HSE06 on r²SCAN geometries gives a Ga atom (bonded to 4 O; 3.47 Å from the defect) at interstitial H (charge -1; as H on metal; nearest metals Zn at 1.6 Å, In at 2.1 Å, Zn at 2.8 Å, In at 3.0 Å and Ga at 3.3 Å) in non-crystalline InGaZnO₄ (remark: such values missed their lab check; a learned potential made the glass; usually not the lowest form at this charge) a ⁷¹Ga quadrupole coupling C_Q (eQV_zz/h) of -9.9 MHz.
HSE06 on r²SCAN geometries gives a Ga atom (bonded to 5 O at 1.81 to 2.25 Å) in amorphous Ga2O3 (defect-free, quenched sample 1) (remark: such values missed their lab check; a learned potential made the glass) a ⁷¹Ga quadrupole coupling C_Q (eQV_zz/h) of 22.2 MHz.
r²SCAN gives a Ga atom (neighbours O at 1.84, 1.85 and 1.88 Å; H at 1.54 Å; nearest metal Ga at 3.02 Å; 1.54 Å from the defect) at interstitial H (charge -1; as H on metal; nearest metals Ga at 1.5 Å, Zn at 2.5 Å, In at 2.5 Å, Ga at 3.0 Å and Zn at 3.4 Å) in amorphous mixed oxide of indium, gallium and zinc in the atomic proportions 1:3:2 (remark: such values missed their lab check; a learned potential made the glass; usually not the lowest form at this charge) a ⁷¹Ga quadrupole coupling C_Q (eQV_zz/h) of -23.0 MHz and a ηQ of 0.53.
r²SCAN gives a Ga atom (bonded to 4 O at 1.85 to 1.91 Å) in amorphous mixed oxide of indium, gallium and zinc in the atomic proportions 3:1:2 (defect-free, quenched sample 3) (remark: such values missed their lab check; a learned potential made the glass; the sign means little, as η is near 1) a ⁷¹Ga quadrupole coupling C_Q (eQV_zz/h) of 12.4 MHz and a ηQ of 0.93.